NaYNiWO6 (P21)
functional: r2SCAN+U
electric field gradient V_zz at Ni: -1.06 ×10²¹ V/m²
EFG asymmetry (Ni): 0.69
magnitude of the Ni quadrupole coupling constant: 4.16 MHz
highest zero-field quadrupole resonance frequency of the Ni nuclei: 2.23 MHz
electric field gradient V_zz at W: 6.99 ×10²¹ V/m²
EFG asymmetry (W): 0.70

NaBa3NpO6 (R-3c)
functional: r2SCAN+U
electric field gradient V_zz at Na: -1.00 ×10²¹ V/m²
EFG asymmetry (Na): 0.00
magnitude of the Na quadrupole coupling constant: 2.53 MHz
highest zero-field quadrupole resonance frequency of the Na nuclei: 1.26 MHz
electric field gradient V_zz at Ba: -7.92 ×10²¹ V/m²
EFG asymmetry (Ba): 0.35

Ba2Fe2Si2C (C2/m)
functional: r²SCAN
electric field gradient V_zz at Si: 2.65 ×10²¹ V/m²
EFG asymmetry (Si): 0.75
electric field gradient V_zz at C: -3.19 ×10²¹ V/m²
EFG asymmetry (C): 0.24

PrRh2Ge2 (I4/mmm)
functional: r²SCAN
electric field gradient V_zz at Rh: -2.68 ×10²¹ V/m²
EFG asymmetry (Rh): 0.00
electric field gradient V_zz at Ge: 5.64 ×10²¹ V/m²
EFG asymmetry (Ge): 0.00
magnitude of the Ge quadrupole coupling constant: 26.7 MHz
highest zero-field quadrupole resonance frequency of the Ge nuclei: 4.45 MHz

MoTe3SeBr (P-1)
functional: r2SCAN+rVV10
electric field gradient V_zz at Br: 25.5 ×10²¹ V/m²
EFG asymmetry (Br): 0.42
magnitude of the Br quadrupole coupling constant: 190 MHz
highest zero-field quadrupole resonance frequency of the Br nuclei: 97.9 MHz

CaBaSi2 (Pmc21, no. 26)
functional: r²SCAN
electric field gradient V_zz at Ba: -7.86 ×10²¹ V/m²
EFG asymmetry (Ba): 0.45
magnitude of the Ba quadrupole coupling constant: 44.9 MHz
highest zero-field quadrupole resonance frequency of the Ba nuclei: 23.2 MHz
electric field gradient V_zz at Ca: 3.24 ×10²¹ V/m²
EFG asymmetry (Ca): 0.03

Fe3MnCa4O10 (P21/c, no. 14)
functional: r2SCAN+U
electric field gradient V_zz at Mn: 1.02 ×10²¹ V/m²
EFG asymmetry (Mn): 0.65
magnitude of the Mn quadrupole coupling constant: 8.10 MHz
highest zero-field quadrupole resonance frequency of the Mn nuclei: 2.27 MHz

Sc2RhGe2 (C2/m)
functional: r²SCAN
electric field gradient V_zz at Rh: 5.19 ×10²¹ V/m²
EFG asymmetry (Rh): 0.38

Ag2Mg3Sc (P63/mmc, no. 194)
functional: r²SCAN
electric field gradient V_zz at Sc: -2.22 ×10²¹ V/m²
EFG asymmetry (Sc): 0.00
magnitude of the Sc quadrupole coupling constant: 11.8 MHz
highest zero-field quadrupole resonance frequency of the Sc nuclei: 2.53 MHz
electric field gradient V_zz at Ag: 1.74 ×10²¹ V/m²
EFG asymmetry (Ag): 0.00

CoMnScC2 (I-4m2, no. 119)
functional: r²SCAN
electric field gradient V_zz at C: 2.09 ×10²¹ V/m²
EFG asymmetry (C): 0.57

PaTlRbBr6 (P-31c, no. 163)
functional: r2SCAN+rVV10
electric field gradient V_zz at Rb: 1.91 ×10²¹ V/m²
EFG asymmetry (Rb): 0.00
magnitude of the Rb quadrupole coupling constant: 6.17 MHz
highest zero-field quadrupole resonance frequency of the Rb nuclei: 3.08 MHz
electric field gradient V_zz at Tl: 6.26 ×10²¹ V/m²
EFG asymmetry (Tl): 0.00

CuZrHfMg (P4mm, no. 99)
functional: r²SCAN
electric field gradient V_zz at Cu: -1.23 ×10²¹ V/m²
EFG asymmetry (Cu): 0.00
magnitude of the Cu quadrupole coupling constant: 6.54 MHz
highest zero-field quadrupole resonance frequency of the Cu nuclei: 3.27 MHz

Co3LaGe2 (P63/mmc, no. 194)
functional: r²SCAN
electric field gradient V_zz at La: -3.97 ×10²¹ V/m²
EFG asymmetry (La): 0.00
magnitude of the La quadrupole coupling constant: 19.8 MHz
highest zero-field quadrupole resonance frequency of the La nuclei: 4.24 MHz
electric field gradient V_zz at Ge: -2.32 ×10²¹ V/m²
EFG asymmetry (Ge): 0.00

CrW4V (P4/mmm, no. 123)
functional: r²SCAN
electric field gradient V_zz at V: 0.77 ×10²¹ V/m²
EFG asymmetry (V): 0.00
magnitude of the V quadrupole coupling constant: 0.963 MHz
highest zero-field quadrupole resonance frequency of the V nuclei: 0.206 MHz
electric field gradient V_zz at Cr: -0.98 ×10²¹ V/m²
EFG asymmetry (Cr): 0.00

Bi2MgSe4 (Fd-3m)
functional: r2SCAN+rVV10
electric field gradient V_zz at Bi: -2.28 ×10²¹ V/m²
EFG asymmetry (Bi): 0.00
magnitude of the Bi quadrupole coupling constant: 23.3 MHz
highest zero-field quadrupole resonance frequency of the Bi nuclei: 3.88 MHz
electric field gradient V_zz at Mg: 0.00 ×10²¹ V/m²
electric field gradient V_zz at Se: 4.07 ×10²¹ V/m²

Cu2TeBr (P4mm, no. 99)
functional: r2SCAN+rVV10
electric field gradient V_zz at Br: 9.87 ×10²¹ V/m²
EFG asymmetry (Br): 0.00
magnitude of the Br quadrupole coupling constant: 73.6 MHz
highest zero-field quadrupole resonance frequency of the Br nuclei: 36.8 MHz